Simulation summary

- 2H-silver, biaxially strained by +2.4% in the (10-10) plane: PET-OMat-S (machine-learned potential) (remark: without LO-TO splitting) highest Γ-point phonon frequency 139 cm^-1
- GePbSSe (No. 26), biaxially strained by -0.5% in the (010) plane: GW (G0W0@PBE) calculated energy band gap 0.89 eV
- scandium indium nitride ScInN2 (No. 123): PBE softest optical mode frequency at q = 0 (negative if unstable) 147.9 cm^-1
- P-gold(I) bromide, uniaxially strained by -1% along [100]: LDA calculated energy band gap 1.34 eV
- lithium zinc phosphate (No. 82), uniaxially strained by +1% along [001]: PBEsol direction-averaged hole mass m_h (harmonic mean) 2.717 m_e, strain energy E_s 0.134 meV atom⁻¹, uniaxial normal stress (compression negative) 0.459 GPa
- GeSn4 (No. 166), uniaxially strained by +1.2% along [010]: r2SCAN near-Fermi-level density of states (DOS, window half-width ≈ 0.2 eV) 0.047 states/eV per atom
- hexagonal Laves phase CaMg2: PBE near-Fermi-level density of states (DOS, window half-width ≈ 0.4 eV) 0.681 states/eV per atom
- strontium titanium niobium oxide Sr2TiNbO6 (No. 123), uniaxially strained by -1.6% along [001]: PBEsol near-Fermi-level density of states (DOS, window half-width ≈ 0.2 eV) 0.193 states/eV per atom, strain energy E_s 3.445 meV atom⁻¹, uniaxial normal stress (compression negative) -5.638 GPa
- tin molybdenum selenide SnMoSe4 (No. 187), cell parameters taken from SnMoS4: rev-vdW-DF2 average nearest-neighbour interatomic distance 2.613 Å, mean distance between the selenium site and the 3 closest atoms 2.613 Å
- TiVO4 (I-4m2), +2.25% biaxial strain in the (110) plane, other dimensions held: PBEsol magnetic moment per atom 0.16 μ_B/atom
- Mn2PBr (P3m1): PET-OMat-S (machine-learned potential) (remark: not the ground state; doubtful: it relaxed to a cell whose proportions differ from the given one's by over 8%; without LO-TO splitting) highest Γ-point phonon frequency 331 cm^-1
- VSeTe (P-3m1): LDA magnetic moment per atom 0.27 μ_B/atom
- Bi2ClI2N (No. 115): PBEsol+D3(BJ) calculated energy band gap 0.00 eV
- Ga5InN3Sb3 (No. 8): rSCAN (remark: doubtful: it includes the strain energy of another functional's geometry) formation energy per atom -0.08 eV/atom
- Sn6O (P-31m), at 8 GPa: PBEsol near-Fermi-level density of states (DOS, window half-width ≈ 0.2 eV) 0.543 states/eV per atom
- iridium palladium silicide IrPd3Si4 (No. 6): LDA near-Fermi-level density of states (DOS, window half-width ≈ 0.2 eV) 0.239 states/eV per atom